Calculated properties

formula & space group & theory & result \\
\hline
Zr-Ta-Nb-Co compound ZrTaNb2Co2 & Fmm2 & r2SCAN & mean atoms-in-molecules (AIM) charge on Zr 1.21 e; mean atoms-in-molecules (AIM) charge on Ta 0.31 e; mean atoms-in-molecules (AIM) charge on Nb 0.54 e; mean atoms-in-molecules (AIM) charge on Co -1.30 e \\
GdYO2 (gadolinium yttrium oxide) & R-3m & r2SCAN & average Bader volume per Gd atom 28.2 Å³; average Bader volume per Y atom 13.1 Å³; average Bader volume per O atom 15.8 Å³ \\